Computed values

monoclinic Au2Pd2Ni in C2/m, double counting: fixed, bands: r2scan, kelvin: 600; r²SCAN+DMFT at 600 K with a fixed double counting, paramagnetic; DMFT gap in the paramagnetic phase 0.0 eV; largest long-time local moment (z component, paramagnetic DMFT) 0.70 Bohr magnetons; highest DMFT-calculated instantaneous local moment along the quantization axis 1.03 Bohr magnetons
monoclinic WBa2S5 in C2/m; r2SCAN; ΔHf -1.43 eV atom⁻¹
orthorhombic ZnPdNa in Pnma; r2SCAN; average volume per atom 18.6 A^3/atom
tetragonal CoCl2 in I-42d; r²SCAN+U+rVV10; crystal density 2.97 g/cm³ [measured: CoCl2 (R-3m): density 3.37 g/cm³ (298 K)]
poitevinite (CuSO4·H2O); r²SCAN+U; elastic shear modulus 22 GPa; Young's modulus E 57 GPa
Pd3Ge2O5 in Cm; r2SCAN; crystal density 8.10 g/cm³; energy above the convex hull of competing phases 57 meV/atom; cohesive energy 4.58 eV atom⁻¹; DOS(EF) 0.32 per eV per atom
rhombohedral Zr3InF13 in R-3m; r²SCAN+rVV10; ΔHf -3.78 eV atom⁻¹
CO in Pnma, (310) surface; r²SCAN+rVV10; surface energy γ 0.05 J m-2
triclinic MoCu2O5 in P-1; r2SCAN; crystal density 5.75 g/cm³; cohesive energy 4.84 eV atom⁻¹
hexagonal Ta2B2C in P-6m2; r2SCAN; elastic shear modulus 249.2 GPa; Young's modulus E 595 GPa
monoclinic TiHfLa3LiO9 in Pc; HSE06; computed minimum direct energy gap 5.13 eV; computed electronic band gap Eg with SOC included 5.11 eV
Zr2MoO7 in P21/c; r²SCAN+rVV10; crystal density 5.36 g/cm³; energy above the convex hull of competing phases 49 meV/atom; cohesive energy 6.86 eV atom⁻¹; DOS(EF) 0.06 per eV per atom
monoclinic WTiO4 in P2/m; r²SCAN+U; average volume per atom 11.0 A^3/atom
tetragonal CrMo2B2 in P4/mbm; PBEsol; total magnetic moment per atom 0.00 Bohr magnetons per atom
tetragonal ZrNi2S4 in I41/a; r²SCAN+rVV10; total magnetic moment per atom 0.00 Bohr magnetons per atom
tetragonal LiSi2BN4 in I-4; r2SCAN; ΔHf -1.10 eV atom⁻¹